DFT results

According to DFT (LDA), Ba2PbHfO6 in P4/mmm (remark: doubtful: it includes the strain energy of another functional's geometry) has a heat of formation of -2.87 eV per atom.